## AlGaTeSe, sheet
r2SCAN meta-GGA results
remark: doubtful: it includes the strain energy of another functional's geometry
enthalpy of mixing from the two-dimensional end members Al$_{2}$TeSe and Ga$_{2}$TeSe of the same structure type: -15.18 meV/atom